Computed values

Task: estimate the r²SCAN+U+rVV10 result for monoclinic F24Ge6MoNbTi in #15.
Answer: mass density 3.80 g/cc and signed distance to the hull of all other phases (positive above) 28 meV per atom

Task: estimate the DFT (r2SCAN) result for triclinic Ga3MnNb11O36W in #1.
Answer: mass density 5.53 g/cc, signed distance to the hull of all other phases (positive above) 75 meV per atom and energy of cohesion 6.34 eV per atom